4H-carborundum / r2SCAN (remark: signs depend on the cell's orientation) / second-order NLO tensor element d33 8.91 pm/V / second-order NLO tensor element d31 -5.76 pm/V